Calculated properties

Task: estimate the r2SCAN+rVV10 result for the etch step (*N)2(*NH)SiH + HF(g) + HF(g) → (*N)2(*NH)SiF + HF(g) + H2(g) (HF replacing H, with a second HF as the proton's relay) on β-Si<sub>3</sub>N<sub>4</sub> (0001) slab, Si-H coverage 6.0 nm⁻² and NH coverage 6.0 nm⁻² (periodic slab with a lateral area of 1.50 nm²).
Answer: Si-F distance at the transition state (a bond that the reaction forms) 2.04 Å, F-H distance at the transition state (a bond that the reaction forms) 1.14 Å, H-H distance at the transition state (a bond that the reaction forms) 0.86 Å, transition-state F-H bond length, shorter of the two bonds broken 1.14 Å, F···H distance in the TS, longer of the two bonds that break 1.34 Å and scissile Si–H bond length in the transition structure 1.67 Å